When the W_Hf-V_Hf associate in monoclinic HfO2 (charge -3, spin 1/2, about C1 symmetry, nucleus: Hf with 7 O at 1.92 to 2.32 Å, 3.98 Å from the atom with the most spin) is calculated with PBEsol on HSE06 geometries (remark: hardly checked against measurements for such a metal; the isotropic part lacks core polarization), the isotropic hyperfine coupling constant of ¹⁷⁷Hf is 5.42 MHz and the ¹⁷⁷Hf anisotropic hyperfine parameter b (A∥ = a + 2b) is 0.40 MHz.
We ran DD-PBE0 on HSE06 geometries on the Y_Zr-Y_Zr associate in HfZrO4 (Pc) (polar orthorhombic phase, Hf and Zr in alternate (001) planes, charge -1, spin 1/2, about C1 symmetry, nucleus: Hf with 7 O at 2.09 to 2.25 Å, 2.1 Å from the atom with the most spin) (remark: this charge is never the stable one; the isotropic part lacks core polarization) and found that its isotropic hyperfine coupling constant of ¹⁷⁷Hf is -18.8 MHz and its ¹⁷⁷Hf anisotropic hyperfine parameter b (A∥ = a + 2b) is -0.63 MHz.
We ran HSE on the Al_Si-V_O associate in zircon-type HfSiO4 (charge 0, spin 1/2, about Cs symmetry, nucleus: Hf with 8 O at 2.11 to 2.28 Å, 3.63 Å from the atom with the most spin) (remark: the isotropic part lacks core polarization) and found that its isotropic hyperfine coupling constant of ¹⁷⁷Hf is 23.3 MHz and its ¹⁷⁷Hf anisotropic hyperfine parameter b (A∥ = a + 2b) is 1.40 MHz.
We ran DD-PBE0 on HSE06 geometries on the Hf_Al-V_Al associate in θ-Al2O3 (charge +1, spin 3/2, on the Al site with 4 O at a mean 1.77 Å and the Al site with 4 O at a mean 1.77 Å, about Cs symmetry, nucleus: Hf with 6 O at 1.98 to 2.16 Å, part of the defect, 3.41 Å from the atom with the most spin) (remark: the ground state is unsure; the isotropic part lacks core polarization) and found that its isotropic hyperfine coupling constant of ¹⁷⁷Hf is -5.83 MHz and its ¹⁷⁷Hf anisotropic hyperfine parameter b (A∥ = a + 2b) is 0.74 MHz.